Compound, Space group, System, Functional, Result
orthorhombic K2Mg3SiP4, No. 68, nonmagnetic calculation, HSE, atomic volume 25 Å3/atom
orthorhombic ZrMoMn (100), No. 74, slab: large, RPBE, RPBE-calculated adsorption energy E_ads for OH -1.856 eV
orthorhombic Sr2TmNbO6, No. 44, -, r²SCAN+rVV10, D_calc 6.27 g/cm3; formation energy ΔE_cp relative to the most competing phases 56 meV per atom
orthorhombic indium oxyhydroxide, No. 31, -, HSE06+D3, magnetization M 0.0 Bohr magnetons per atom